We ran SevenNet-l3i5 (machine-learned potential) on RuNbO4 (Cmmm) and found that its lowest q = 0 optical phonon frequency ν_opt (minus sign if imaginary) is 48.11 cm^-1.
When RuAsP (Pmn21) (-0.75% uniaxial strain along [001]) is calculated with PBE, the maximum first-shell Ru–neighbour separation r_max is 2.517 angstrom.
When VHfN2 (#187) is calculated with PET-OMAD-S (machine-learned potential) (remark: without LO-TO splitting), the maximum zone-center phonon frequency (no LO-TO splitting) is 676 cm^-1.
When NbTi4N5 (#87) (under biaxial strain of -3% in the (001) plane) is calculated with r2SCAN, the a-axis lattice constant is 6.558 angstrom, the lattice parameter c is 4.337 angstrom, the density is 6.310 g/cm^3, the average nearest-neighbor distance is 2.050 angstrom, the shortest Ti–X distance (X in the first shell) is 2.033 angstrom and the maximum first-shell Ti–neighbour separation r_max is 2.169 angstrom.
We ran PBEsol on SnSi2CGe2 (P3m1) (remark: doubtful: it includes the strain energy of another functional's geometry) and found that its enthalpy of formation is 0.54 eV/atom.
When a sheet of MoNbSe4 (in-plane strain: +0.75%, biaxial) is calculated with MACE-MPA-0 (machine-learned potential), the strain energy is 1.072 meV/atom and the mean in-plane 2D stress (positive = tensile) is 0.686 N/m.
We ran r2SCAN on tetragonal GeO2 and found that its lowest q = 0 optical phonon frequency ν_opt (minus sign if imaginary) is 166.3 cm^-1.
We ran PET-MAD-S 1.6 (machine-learned potential) on Sn4PbSe5 (#139) (under biaxial strain of +1.6% in the (001) plane) and found that its mean atomic volume is 28.6 Å³/atom.